- Eu2F3H (P21/m): DFT-r2SCAN calculated density 6.81 g cm⁻³, energy relative to the most stable decomposition products 15 meV atom⁻¹, cohesive energy of the solid 4.78 eV per atom